Calculated properties

Task: estimate the one-shot HSE06 on r²SCAN+rVV10 orbitals and geometries result for a free-standing (010) slab of polar orthorhombic (Pca21) HfO2 with 6 cation layers (polar axis c, with 1 HF taken up on each face per 26 Å² cell) (remark: not checked against measurements; sensitive to the arrangement of H; the k-mesh can miss a band edge).
Answer: ionisation energy (mean of both faces) 8.93 eV, electron affinity (mean of both faces) 2.81 eV and calculated band gap (counting any surface states) 6.12 eV